DFT results

1. Pb2S3SeSn2 (No. 42): LDA average distance from Se to its 6 nearest neighbors 2.939 angstrom
2. GeSc2Te4 (No. 119), (100) surface plane, d_slab = 14.6 Å: PET-MAD-S 1.6 (machine-learned potential) surface energy per unit area 0.23 J/m²
3. Mo6S8Sn (No. 148), sulfur-site chlorine (3-fold site), 1 in every 16 substituted: GFN1-xTB (tight binding) density of states within about 0.4 eV of the Fermi energy 0.506 states/eV per atom
4. WMoAl10 (P312), Zn substituting for Al (site 1 of 5), 10% Zn: PBEsol cell length a 4.882 angstrom, cell parameter along the c axis 8.782 angstrom, average bond length at the dopant site (12 nearest neighbors) 2.766 angstrom, volume change per atom -0.365 %
5. NbS2Se2W (No. 156), selenium-site chlorine (next to 3 Nb), x_Cl = 12.5%: LDA density of states within about 0.4 eV of the Fermi energy 0.295 states/eV per atom
6. rock-salt TaC (Fm-3m), neutral C vacancy, 32-atom cell, Ta-rich: MACE-MPA-0 (machine-learned potential) energy of formation -1.05 eV
7. B2 iron rhodium, (110) surface plane, d_slab = 8.5 Å: PBE mean nearest-neighbor separation 2.560 angstrom, extent of the slab's atomic coordinates along the surface normal 6.475 angstrom, minimum interatomic distance 2.513 angstrom
8. Cd5S4Se (No. 160), (11-20) surface plane, d_slab = 4.2 Å: r²SCAN conduction band minimum below the vacuum level 3.68 eV
9. AlGaO3 (No. 161), (11-20) surface plane, d_slab = 9.8 Å: PBEsol mean nearest-neighbor separation 1.855 angstrom, extent of the slab's atomic coordinates along the surface normal 9.318 angstrom, minimum interatomic distance 1.759 angstrom
10. BiGeInTe4 (No. 160), 2D slab, 1 monolayer: HSEsol (remark: doubtful) conduction band minimum below the vacuum level 5.10 eV
11. MnNiO6Ti2 (No. 146): r²SCAN (remark: not the ground state) highest phonon frequency at q = 0 for the cell used in the calculation 761.3 1/cm, maximum site-projected spin moment 4.043 μ_B, mixing enthalpy with respect to R3c MnTiO3 and R3c NiTiO3 8.815 meV atom⁻¹
12. Nb2O16SbTaY4 (No. 5): SevenNet-0 (machine-learned potential) polycrystalline shear wave velocity 3.104 km/s, elastic-constant Debye temperature TD 443.1 K
13. ε-ditungsten carbide, neutral carbon vacancy (site 2 of 2), 27-atom simulation cell: PBE average outward relaxation of the first-neighbor shell around the defect -0.078 angstrom, max. displacement of host atoms 0.084 angstrom
14. PdNi3 (Pmmm), (110) surface, 6.2 Å film: WC density of states within about 0.2 eV of the Fermi energy 1.792 states/eV per atom, degree of spin polarisation around EF -84.43 %, maximum site-projected spin moment 0.791 μ_B
15. BrPZn2 (No. 160), 2D slab, 2 monolayers: PBE+D3(BJ) mean nearest-neighbor separation 2.364 angstrom, thickness t measured between outermost atomic centres 10.45 angstrom, mean interlayer spacing ⟨d⟩ 6.814 angstrom
16. Ge3SiSn2 (No. 156): PET-OMat-S (machine-learned potential) modulus of rigidity (Hill average) 32.11 GPa, Hill-averaged Young's modulus 79.52 GPa, c11 97.11 GPa, c12 30.44 GPa, c13 22.79 GPa, c33 109.7 GPa